Within r2SCAN, Ti8BC7 (P4332) (no spin) is found to have a formation energy per atom of -0.90 eV per atom.
Within r²SCAN+rVV10, Ba3Cr2O8 (R-3m) is found to have a formation energy per atom of -2.78 eV per atom.
MnZnSi2O6 (P21/c, No. 14) was studied in r²SCAN+U, where its formation energy per atom equals -2.62 eV per atom.
Within r2SCAN, PbCaSr (Pnma, No. 62) is found to have a formation energy per atom of -0.76 eV per atom.